Calculated properties

Crystal & Symmetry & System & Theory & Remark & Result \\
\hline
VMo2CrN4 & P-6m2 & (11-20) surface, 4.1 Å film & LDA & doubtful: it includes the strain energy of another functional's geometry & surface energy 3.2 J/m2 \\
CuLa2Ni4Pd5 & Cmmm & - & MACE-MPA-0 (machine-learned potential) & - & elastic Debye temperature 301.7 K \\
InNbTa & I4mm & - & r2SCAN+SOC & - & density of states within about 0.4 eV of the Fermi level 0.747 states/eV per atom \\
NTi2Zn MAX phase & - & Si dopant on a Zn site (Si_Zn), with 25% silicon & PBEsol & - & density of states within about 0.4 eV of the Fermi level 0.521 states/eV per atom \\
CuMg3Si2Y3 & P-62m & - & PBEsol & - & density of states within about 0.2 eV of the Fermi level 0.300 states/eV per atom; shear modulus (Hill average) 53.64 GPa; Young's modulus (Hill average) 129.8 GPa; elastic constant C11 136.2 GPa; elastic constant C12 29.36 GPa; elastic constant C13 56.92 GPa \\
AlB4GaGe2Hf8 & Imm2 & - & PET-OMat-S (machine-learned potential) & - & bulk modulus 114 GPa \\
AsSc4Te3 & Cmmm & Al dopant on an As site (Al_As), substitution level 1/4 & BEEF-vdW & - & density of states within about 0.4 eV of the Fermi level 0.584 states/eV per atom \\
Ba2Zn7Al & P-4m2 & Au substituting for Zn (site 4 of 5), 14.3% Au & WC & - & density of states within about 0.4 eV of the Fermi level 0.600 states/eV per atom \\
AlGa3Se3Te & P3m1 & Br dopant on a Te site (Br_Te) (next to 3 Al), substitution level 1/6 & r2SCAN+D3(BJ) & doubtful: the moment doesn't fit the electron count, so bands are partly filled on this k-mesh & net spin moment of the cell 0.595 μB; largest spin moment on one atom 0.036 μB \\
HfSe2TaTe2 & C2/m & - & HSE06+D3(BJ) & - & calculated band gap 0.0 eV \\
aluminum arsenide (AlAs) & P42/mnm & Si dopant on an As site (Si_As), substitution level 1/16 & PBEsol & - & substitution energy 2.1 eV \\
IrZr & Cmcm & (001) slab, 8.6 Å thick & HISS & doubtful: it includes the strain energy of another functional's geometry & surface energy 2.4 J/m2 \\